Formula; Case; Theory; Shortest C-Rh distance from the solute [Å]; Atoms-in-molecules (AIM) charge of the C solute atom [e]; Carbon solute atomic volume from Voronoi analysis [Å3]
C at the Σ3 (111)[1-10] symmetric tilt grain boundary in fcc Rh; most stable site, one solute atom per 0.75 nm²; r2SCAN; 1.99; -0.59; 8.0